First-principles data

## cubic TaW (space group Pm-3m)
r2SCAN results
theoretical density: 18.03 g/cc
cohesive energy: 8.06 eV/atom
total DOS at the Fermi energy: 0.78 per eV per atom

## trigonal Cl9Cs3Mo2 (space group P-3m1)
r2SCAN+U+rVV10 results
theoretical density: 3.76 g/cc
energy above the convex hull of competing phases: 28 meV per atom

## trigonal BCaHSi (space group P3m1)
PBE results
theoretical density: 2.56 g/cc
energy above the convex hull of competing phases: 123 meV per atom
cohesive energy: 4.05 eV/atom

## orthorhombic Ca2O4Sn (space group Pbam)
r2SCAN results
theoretical density: 4.79 g/cc
energy above the convex hull of competing phases: -26 meV per atom
cohesive energy: 5.42 eV/atom

## NaMg3InTe5 (space group C2221)
r2SCAN+rVV10 results
theoretical density: 4.04 g/cc
energy above the convex hull of competing phases: 26 meV per atom
cohesive energy: 3.06 eV/atom

## tetragonal La2Pt (space group I4/mcm), NM calculation
r2SCAN results
theoretical density: 8.86 g/cc
cohesive energy: 5.32 eV/atom
total DOS at the Fermi energy: 1.007 per eV per atom

## orthorhombic CaEu2PbSe4 (space group Pmmm)
r2SCAN results
theoretical density: 6.31 g/cc
energy above the convex hull of competing phases: 15 meV per atom
cohesive energy: 4.32 eV/atom
total DOS at the Fermi energy: 0.03 per eV per atom

## monoclinic O23Se11Sr (space group Pc)
r2SCAN+rVV10 results
theoretical density: 4.30 g/cc
energy above the convex hull of competing phases: 29 meV per atom
cohesive energy: 3.70 eV/atom